Compound & Space group & Functional & Remark & Highest phonon wavenumber at q = 0 (without LO–TO splitting) [cm⁻¹] \\
\hline
SrAlTaO₅ & C2/c & HSE06 hybrid DFT & without LO-TO splitting & 948 \\
pyrochlore Y2Hf2O7 & Fd-3m & r2SCAN meta-GGA & without LO-TO splitting & 811 \\
Mg2HfZrO6 & R3 & HSE06 hybrid DFT & without LO-TO splitting & 675 \\
Lu₄Sc₄GaAl₇O₂₄ & I4₁/a & HSE06 hybrid DFT & without LO-TO splitting & 866 \\
CaMgAl₄O₈ & P2₁/m & HSE06 hybrid DFT & without LO-TO splitting & 815 \\
ZnSc₃InGa₄TiO₁₅ & P2₁ & r2SCAN meta-GGA & without LO-TO splitting & 722 \\
GdTaO₄ (gadolinium tantalate) & P2₁/c & r2SCAN meta-GGA & without LO-TO splitting & 864 \\
Hf3GeO8 & I-42m & r2SCAN meta-GGA & without LO-TO splitting & 764 \\